Simulation summary

regular Si atom (as a self-trapping site) near the interface of HfO2/SiO2 on Si(110), 0.2 Å into the amorphous HfO2 from interface 3, the second interface of SiO2 with HfO2, at a site bonded to 4 O / r2SCAN (remark: one site in one model; shallow levels aren't counted) / stable charge q for E_V ≤ E_F ≤ E_C of Si 0.00 e
OH-terminated α-cristobalite SiO2(101) with 4.9 single Si-OH groups per nm², loss peak (mostly the Si-O stretch of O bonded to Si and Zn) in the infrared difference spectrum (after less before, reacting groups only, field normal to the surface, 20 cm-1 line width) of the step Zn-O-H* + Hf(NMe2)4 → Zn-O-Hf(NMe2)3* + HNMe2 (earlier: ZnMe2 binds at O-H and loses Me as CH4, then H2O replaces the grafted group's Me with OH, releasing CH4), 1.6 nm² cell / r2SCAN+rVV10 (remark: such values missed their lab check in r2SCAN+rVV10; the product may have lower forms) / ω_harm 1075 cm-1
c-Si, aluminum-tellurium pair (Al_Si–Te_Si), charge 0, spin 1/2, about C3v symmetry, nucleus: Si with 4 Si at 2.35 to 2.36 Å, 5.77 Å from the atom with the most spin, mean of 3 alike / DD-PBE0 on HSE06 geometries (remark: the cell is far too small for this state; the isotropic part lacks core polarization) / ²⁹Si a_iso -21.7 MHz / anisotropic HF interaction constant b for ²⁹Si (defined by A∥ = a + 2b) -0.19 MHz
CH3 adsorbed on Ru/Si-terminated CsCl-type RuSi(110) precovered with 8.2 CH3 per nm², 0.97 nm² cell / RPBE//rev-vdW-DF2 (remark: the same calculation in rev-vdW-DF2 missed its lab check on clean surfaces; the surface itself rearranges; the layer rearranges into a higher form than its reference, and a lower one may exist) / ΔE_ads (negative for stable adsorption) -0.04 eV / change in adsorption energy relative to the clean surface (positive = weaker binding) 1.29 eV
hexagonal GaN, cadmium-zinc pair (Cd_Ga–Zn_Ga), net spin 2 μB at charge 0 and 1 μB at charge -1 / HISS (remark: this method missed its lab check) / (0/-1) charge transition level above the VBM 0.59 eV / (0/-1) charge transition level below the CBM 3.47 eV
amorphous Si3N4 surface bearing 4.3 F nm⁻² and 4.3 NH nm⁻², surface Si atom (bonded to 3 N, and to O of the adsorbate; 3.8 Å below the adsorbate-free surface's top heavy atom; one of 2 alike) beside adsorbed atomic O, coverage 0.86 per nm² / r2SCAN ΔSCF on r2SCAN+rVV10 geometries (remark: its lab check passed, but had no case like this; one small patch, and a learned potential made the glass; the surface is metastable, as it has a lower form; a bond of the surface opens) / BE(Si 2p3/2) relative to E_vac of the surface prior to adsorption (single-line experimental calibration) 106.85 eV / Si 2p3/2 core-level shift with respect to the substrate line -0.17 eV / Si 2p3/2 initial-state shift vs. the substrate line -0.37 eV / final-state term of ΔE_B(Si 2p3/2) relative to the substrate peak 0.20 eV
4H-SiC, chlorine-nitrogen pair (Cl_C–N_C), 4H polytype, charge +1, spin 1/2, on the hexagonal site of C and the hexagonal site of C, about C1 symmetry, nucleus: C with 4 Si at 1.87 to 1.89 Å, 4.36 Å from the atom with the most spin / PBEsol on HSE06 geometries / isotropic HFCC for ¹³C 21.4 MHz / dipolar part of the ¹³C hyperfine interaction, (A∥ − A_iso)/2 1.06 MHz / site spin magnetisation (Voronoi-cell integration) 0.013 electrons
h-BN, beryllium substitutional on boron (Be_B), at the measured lattice, charge 0, spin 1/2, about C2v symmetry, nucleus: Be with 3 N at 1.54 to 1.58 Å, part of the defect, 1.58 Å from the atom with the most spin / r2SCAN on HSE06 geometries / A_iso(⁹Be) 3.46 MHz / axial hyperfine constant (A∥ − a_iso)/2 of the ⁹Be nucleus -0.62 MHz / ⁹Be quadrupole coupling constant 2.33 MHz / site spin magnetisation (Voronoi-cell integration) -0.007 electrons
reaction Si(CH3)3-NHSiH3 + HO2⁻ (aq, Si-N cleavage, anion O-O bond kept, SiCN cluster model), 3 further explicit waters, etchant at 1 mol/L, direct path with no adduct / B3LYP-D4/C-PCM (remark: this method missed its lab check; ωB97M-V's Si-N barriers are far below those from measured etch rates) / free-energy increase ΔG at 25 °C between the two states identified by ωB97M-V as setting the barrier 98.8 kJ mol⁻¹
cubic Y2O3, vacancy on the yttrium sublattice (V_Y), on the Y site with 6 O neighbours at a mean 2.28 Å, net spin 3 μB at charge +2 and 2 μB at charge +1 / DD-r2SCAN (remark: the spin is unsure) / (+2/+1) charge transition level above the VBM 1.49 eV / (+2/+1) charge transition level below the CBM 5.33 eV
near-interface V_As–H defect at Al2O3 on the cation-terminated In0.5Ga0.5As(001) surface, 2.0 Å into the In0.5Ga0.5As from interface 1, the upper cation-terminated (001) face of In0.5Ga0.5As against Al2O3 / r2SCAN (remark: one site in one model; shallow levels aren't counted; includes a wider rearrangement of the stack) / stable charge state across the In0.5Ga0.5As band gap 0.00 e
wurtzite AlN (P63mc), Ga on Al's site next to Mg on Al's site, charge 0, spin 1/2, about Cs symmetry, nucleus: Al with 4 N at 1.87 to 1.90 Å, 1.9 Å from the atom with the most spin, mean of 2 alike / HSE06 (remark: the isotropic part lacks core polarization) / principal ²⁷Al hyperfine coupling of smallest magnitude -23.9 MHz / ²⁷Al principal hyperfine constant A_ii (middle in magnitude) -26.5 MHz / largest-magnitude principal component of A(²⁷Al) -27.5 MHz